DFT results

## CsScCdF6 [P312, no. 149]
HSE results
cell length a: 5.848 angstrom
ρ: 3.578 g/cm^3
average nearest-neighbor distance: 2.166 angstrom

## cadmium monoxide (CdO) [R3m, no. 160]
r²SCAN results
cell length a: 3.618 angstrom
unit-cell edge length c: 25.87 angstrom
ρ: 6.542 g/cm^3
average nearest-neighbor distance: 2.193 angstrom
shortest Cd–neighbor distance in the first coordination shell: 2.192 angstrom
distance from cadmium to the furthest atom in its first coordination sphere: 2.214 angstrom
experiment: CdO (rock-salt, Fm-3m): density 8.15 g/cm³